First-principles data

| formula | case | method | remark | change in vacuum level on adsorption (after minus before) [eV] |
|---|---|---|---|---|
| hydroxyl-covered monoclinic ZrO₂(001) with a bridging OH density of 7.5 × 10¹⁴ cm⁻² | reacted acetic acid (split into C2H3O2 (on Zr) and H (on O)), areal coverage of 0.93 per square nanometer | r2SCAN on r2SCAN+rVV10 geometries | other products may be lower | -0.07 |
| a-SiO₂ carrying 2.1 trimethylsilyloxy groups and 2.1 OH per square nanometre | intact adsorbed HfI4, areal coverage of 0.69 per square nanometer | r2SCAN on r2SCAN+rVV10 geometries | one small patch, and a learned potential made the glass; the surface is metastable, as it has a lower form | 0.81 |
| amorphous HfO2 with 6.7 OH per nm² | intact adsorbed HNEtMe, coverage 0.84 per nm² | r2SCAN on r2SCAN+rVV10 geometries | one small patch, and a learned potential made the glass | -0.41 |
| bare GaAs(110) | intact adsorbed Sn(NMe2)4, coverage 0.74 per nm² | r2SCAN on r2SCAN+rVV10 geometries | partly dissociated, with a bond stretched by over 18% | -0.98 |
| Si0.5Ge0.5(100)-(2×1), with one Cl on each dimer atom | reacted RuO4 (split into O2Ru (on Ge and Si), O (on Ge and Si) and O (on Si)), coverage 0.82 per nm² | r2SCAN on r2SCAN+rVV10 geometries | one random arrangement of the alloy; other products may be lower | 0.11 |
| β-Si₃N₄ (0001) surface without adsorbates | reacted SiH3(NMe2) (split into C2H8NSi (on N and Si) and H (on Si)), areal coverage of 0.67 per square nanometer | r2SCAN on r2SCAN+rVV10 geometries | the surface is metastable, as it has a lower form; other products may be lower | -0.97 |
| amorphous Al2O3 with 7.2 OH per nm² | intact adsorbed Mo(NtBu)2(NMe2)2, coverage 0.45 per nm² | r2SCAN on r2SCAN+rVV10 geometries | one small patch, and a learned potential made the glass; the surface is metastable, as it has a lower form; at best metastable, as a reacted form is lower; a bond of the surface opens | -0.82 |
| bare InP(110) | intact adsorbed pyridine, coverage 0.68 per nm² | r2SCAN on r2SCAN+rVV10 geometries | - | -0.92 |
| chlorinated rutile TiO2(110), with 2.6 terminal Cl and 2.6 bridging Cl per nm² | intact adsorbed MeOH, areal coverage of 0.87 per square nanometer | r2SCAN on r2SCAN+rVV10 geometries | - | -0.51 |
| silicon (111) surface with one OH bonded to every outermost atom | reacted HBr (split into Br (with no bond to the surface) and H (on O)), areal coverage of 0.87 per square nanometer | r2SCAN on r2SCAN+rVV10 geometries | an idealized termination; other products may be lower | 0.82 |
| non-crystalline Ta₂O₅ carrying 4.7 OH per nm² of surface | adsorbed product of the step O-Zr(NMe2)3* + H2O → O-Zr(NMe2)2(OH)* + HNMe2 (earlier: Zr(NMe2)4 binds at O-H and loses NMe2 as HNMe2), areal coverage of 0.79 per square nanometer | r2SCAN on r2SCAN+rVV10 geometries | one small patch, and a learned potential made the glass; the surface is metastable, as it has a lower form; one NMe2 had taken a further hydrogen beforehand, which the equation doesn't show; the product may have lower forms | -0.25 |
| (0001) face of wurtzite-structure ZnO after hydroxylation, carrying 5.6 OH bridges per nm² | adsorbed product of the step O-H* + Ga(NMe2)3 → O-Ga(NMe2)2* + HNMe2, areal coverage of 0.92 per square nanometer | r2SCAN on r2SCAN+rVV10 geometries | the slab has an unscreened polarization field; the product may have lower forms | 1.40 |
| Ge(100)-p(2×2) (clean, buckled dimers) | reacted AlEt3 (split into C4H10Al (on Ge) and C2H5 (on Ge)), areal coverage of 0.78 per square nanometer | r2SCAN on r2SCAN+rVV10 geometries | other products may be lower | -0.51 |
| hydroxylated hexagonal La2O3(0001), with 10.0 OH per nm² | reacted ClF3 (split into ClF2 (on La) and F (on La)), coverage 0.83 per nm² | r2SCAN on r2SCAN+rVV10 geometries | one of several forms of this termination; the surface is metastable, as it has a lower form; other products may be lower | 1.30 |
| non-crystalline InGaZnO₄ carrying 6.9 OH per nm² of surface | adsorbed product of the step O-Ti(OiPr)3* + H2O → O-Ti(OH)(OiPr)2* + iPrOH (earlier: Ti(OiPr)4 binds at O-H and loses OiPr as iPrOH), areal coverage of 0.86 per square nanometer | r2SCAN on r2SCAN+rVV10 geometries | one small patch, and a learned potential made the glass; the surface is metastable, as it has a lower form; the product may have lower forms | -0.47 |
| AlN(0001) with H₂O adsorbed on a quarter of the first-layer Al atoms and OH on all the others | intact adsorbed AlCl3, areal coverage of 1.00 per square nanometer | r2SCAN on r2SCAN+rVV10 geometries | the slab has an unscreened polarization field; the surface is metastable, as it has a lower form; a bond of the surface opens | 1.86 |
| β-Ga₂O₃ (010) surface without adsorbates | reacted trisilylamine (split into H8NSi3 (on Ga and O) and H (on Ga)), areal coverage of 0.73 per square nanometer | r2SCAN on r2SCAN+rVV10 geometries | the surface is metastable, as it has a lower form; other products may be lower | -0.90 |
| bare Cu2O(111) | reacted HF (split into F (on Cu) and H (on O)), coverage 0.81 per nm² | r2SCAN on r2SCAN+rVV10 geometries | another termination may be more stable; the surface is metastable, as it has a lower form; includes a rearrangement of the slab; other products may be lower | 0.04 |